Ag1 F2 Na1 [R-3m] by PBEsol -> V/N 13.3 Å^3/atom
Ba2 O6 Sc1 Ta1 [Pmm2], uniaxially strained by -1.5% along [100] by MACE-MPA-0 (machine-learned potential) -> energy relative to the unstrained structure 2.576 meV per atom, applied uniaxial stress (σ > 0 for tension) -3.837 GPa
HfZr3O8 [Amm2], -3% biaxial strain in the (001) plane by r2SCAN -> unit-cell parameter a 3.485 Å, lattice constant b 6.968 Å, unit-cell edge length c 10.59 Å, D_calc 7.493 g/cm³, average distance from each atom to its closest neighbor 2.038 Å, smallest first-neighbour distance of zirconium 2.041 Å
B2 Lu1 Ru3 [P6/mmm], +3% biaxial strain in (0001), no Poisson relaxation by PBEsol -> mean density of states in a window of roughly ±0.2 eV centred on EF 0.669 states/eV per atom, energy relative to the unstrained structure 36.17 meV per atom, ⟨σ∥⟩ (tension positive) 14.84 GPa
Au2 Cs1 Sc3 Te6 [C2/m], uniaxially strained by -1.5% along [010] by LDA -> unit-cell parameter a 17.31 Å, lattice constant b 4.084 Å, unit-cell edge length c 10.37 Å, D_calc 6.912 g/cm³, average distance from each atom to its closest neighbor 2.852 Å, smallest first-neighbour distance of scandium 2.811 Å
Li4 Ni3 O8 Sb1 [R-3m] by PBE+U -> maximum spin magnetic moment on a single atom 1.670 Bohr magnetons
Ag3 Ta1 [Pm-3m], +3% strain along the [111] axis, no transverse cell relaxation by AM05 (remark: doubtful) -> energy relative to the unstrained structure 10.35 meV per atom
Ag1 Au3 O2 [R-3m] by PBE+U+D3(BJ) -> θD from elastic constants 111.3 K
Hf1 Pt1 S4, 2D sheet, +1.5% in-plane biaxial strain by RPBE -> energy relative to the unstrained structure 3.828 meV per atom, avg. in-plane σ2D (tension > 0) 1.147 N/m
Al1 Cu1 Te2 [R-3m] by SevenNet-l3i5 (machine-learned potential) -> lowest Γ-point phonon frequency excluding acoustic modes (imaginary reported as negative) 41.75 cm⁻¹
Cl5 F3 Sr4 [P-43m] by LDA (remark: doubtful: it includes the strain energy of another functional's geometry) -> formation energy from the elements -3.21 eV/atom
C3 Ge2 Pb1 [P3m1] by r2SCAN+D3(BJ) -> mean density of states in a window of roughly ±0.2 eV centred on EF 0.167 states/eV per atom